cyclo[C(CHC)CH(O)CCHCHCH]* → cyclo[C(CHC)CCHCHCCH(O)]* + H* on Ru(10-15) by optB88-vdW//rev-vdW-DF2 (remark: the same calculation in rev-vdW-DF2 missed its lab check) -> reaction barrier measured from the adsorbed reactant 0.81 eV